Computed values

We ran TASK on an Ge atom on the Ga site of a Ga dangling bond backed by three N, near the interface of Si$_3$N$_4$ on the polar faces of Al$_{0.25}$Ga$_{0.75}$N (0.6 Å into the Al0.25Ga0.75N from interface 1, the metal face, (0001), of Al0.25Ga0.75N against Si3N4) (remark: one site in one model; shallow levels aren't counted) and found that its stable charge state at the VBM of Al$_{0.25}$Ga$_{0.75}$N is 2 e and its q (E$_F$ at Al$_{0.25}$Ga$_{0.75}$N CBM) is 0.00 e.